First-principles data

rVV10 predicts that SnTiPtSe6 (space group R3, No. 146) (remark: doubtful: the cell and its end members may not have kept one structure) has a formation energy referenced to the R-3 phases of SnPt2Se6 and SnTi2Se6 of 43.41 meV atom⁻¹.